* ZrRuOsSi in P4/nmm: HSE06 hybrid DFT calculated least direct gap 0.82 eV
* Sc3O4 in Cmmm, (010) surface: r2SCAN meta-GGA work function 1.89 eV
* BeCdSi2P4 in I-4: perturbation theory (r²SCAN) electronic permittivity, as AMSET was given it 9.4
* Sr2LaO3 in P-3m1: r²SCAN, for the best-conducting or the mean polarisation energy of the lowest plasmon for the best-conducting or the mean polarisation 2.10 eV
* half-Heusler YPdBi in F-43m, (100) surface: r2SCAN meta-GGA surface energy 1.03 J/m2
* Ag3AuIn2Ga2Te8 in P-4: strained cells' levels (r²SCAN, without spin-orbit coupling) holes' deformation potential 2.7 eV
* Be13SnTe14 in P3m1: HSE06 hybrid DFT calculated band gap 0.99 eV
* RuP4 in P41212: r2SCAN meta-GGA density 4.82 g/cm³, energy above competing phases 19 meV/atom, cohesive energy 4.48 eV/atom; vs experiment: RuP4 (r (CdP4 type), P21/c): density = 4.86 g/cm³ (298 K, X-ray density)
* Os4AlSi3 (111) in P4/mmm: r2SCAN meta-GGA work function 4.98 eV
* Li5Ga2Al2 (0001) in P-3m1: DFT (PBEsol) surface energy 0.56 J/m2
* Cr3Ga (210) in Fm-3m: r2SCAN meta-GGA surface energy 2.01 J/m2
* NdRhSe3 in P21/m: r2SCAN meta-GGA volume 22.6 Å³/atom